Formula & System & Theory & Remark & Local s spin magnetization inside the PAW sphere [electrons] & Atomic p spin population (PAW sphere) [electrons] & d contribution to the atomic spin moment inside the PAW sphere [electrons] \\
\hline
glassy InGaZnO₄ & In atom (neighbours O at 2.06, 2.08, 2.16, 2.28 and 2.38 Å; H at 2.35 Å; nearest metal Zn at 3.18 Å; 2.35 Å from the defect) at interstitial H (charge 0; as H on metal; nearest metals Zn at 1.7 Å, Zn at 1.8 Å, In at 2.4 Å, Zn at 2.5 Å and In at 3.2 Å) & HSE06 on r2SCAN geometries & a learned potential made the glass; this form is never the stable one in HSE06 & -0.006 & -0.006 & 0.000 \\